Simulation summary

[r²SCAN] TaCo3Ga2 in P-3m1, #164: largest atomic moment = 0.91 μB, magnetisation = 0.32 T, size of the spin polarisation at Fermi level = 47 %, lead of parallel spins over the best other order = 49 meV per magnetic atom
[r²SCAN] LuAgSn in P-62m, #189: bulk modulus = 84 GPa
[r²SCAN] HfMnGe in Pnma, #62: shear modulus = 88 GPa, Young's modulus = 216 GPa
[r²SCAN] Zr6O in P222_1, #17: formation energy = -0.85 eV/atom
[r2SCAN+rVV10] Ag3BiSe3 in R3c, #161: formation energy = -0.19 eV/atom
[an optimally tuned hybrid (PBE-based, with a spin-orbit correction)] Bi3GaO6 in Cmc2_1, #36: calculated excess of the least direct gap over the band gap, by the optimally tuned hybrid = 0.13 eV
[r²SCAN] EuMn2O5 in Pbam, #55, (201) surface: surface energy = 1.05 J/m2
[r²SCAN] UMg3Ir4 in P4/mmm: largest atomic moment = 0.71 μB, magnetisation = 0.05 T, size of the spin polarisation at Fermi level = 28 %, lead of parallel spins over the best other order = 16 meV per magnetic atom
[r²SCAN] MgHfF6 in Fm-3m, #225: density = 4.18 g/cm³, energy above competing phases = -10 meV/atom, cohesive energy = 5.66 eV/atom
[r2SCAN+rVV10] Ba2BiTaO6 in C2/m, #12, (110) surface (remark: perhaps lowered by a distortion): surface energy = 0.85 J/m2
[r²SCAN] CuZn2InS4 in Pmn21: bulk modulus = 76 GPa
[r²SCAN] double perovskite Ca2MnReO6 in P2_1/c, #14: density = 5.93 g/cm³, energy above competing phases = 5 meV/atom, cohesive energy = 5.71 eV/atom
[HSE] AgBiO2 in P2_1/m, #11: calculated least direct gap = 2.83 eV, calculated band gap with spin-orbit coupling = 2.11 eV
[r²SCAN] Hf36MoSn18P17 in P-3m1, #164: magnetic moment = 0.00 μB/atom
[r²SCAN] Sr2(O2)F2 in C2/m, #12: calculated least direct gap = 3.75 eV
[r2SCAN+rVV10] CdIn2S4 in Fd-3m, (100) surface: surface energy = 0.68 J/m2
[r2SCAN+rVV10] Y4CN in Imma, (211) surface: surface energy = 1.36 J/m2
[r2SCAN+rVV10] LiMgPdSb in F-43m, #216, (311) surface (remark: perhaps lowered by a distortion): surface energy = 0.76 J/m2
[GW (G0W0@r2SCAN)] HgZn7Ti8N16 in P1, #1, start: r²SCAN: calculated band gap = 3.41 eV
[r2SCAN+rVV10] Bi4SiTe7 in P-3m1, #164: formation energy = -0.17 eV/atom
[r²SCAN] La5B2 in C2/c, no spin: density = 6.30 g/cm³, cohesive energy = 4.54 eV/atom, states at Fermi level = 0.79 per eV per atom
[r²SCAN] MgSb2O4 in P42/mbc: shear modulus = 24 GPa, Young's modulus = 64 GPa
[r²SCAN] CoNiSi in Pnma, (013) surface: work function = 5.01 eV
[r²SCAN] rhombohedral BiAlO3 in R3c: electronic permittivity by r2SCAN = 5.43
[r²SCAN] Cu3NbO4 in Pnma, #62: volume = 13.2 Å³/atom
[r²SCAN] SrAuAs in P6_3/mmc, #194, (11-24) surface: ionization potential = 3.62 eV
[r2SCAN+rVV10] trirutile LiTaWO6: magnetic moment = 0.00 μB/atom
[GGA-PBEsol] Ta5Ru6Rh in Immm, #71, (011) surface: work function = 4.36 eV
[r²SCAN] Li6Al in R-3m: bulk modulus = 20 GPa
[r²SCAN] Na2GeSe3 in P2_1/c, #14: formation energy = -0.90 eV/atom
[GGA-PBEsol] Nb4GaC2 in Cmcm, #63: density = 8.08 g/cm³, energy above competing phases = 29 meV/atom, states at Fermi level = 0.44 per eV per atom
[r²SCAN] Zn17W18TcN36 in Cm, #8 (remark: the magnetic order is undecided): magnetic moment = 0.01 μB/atom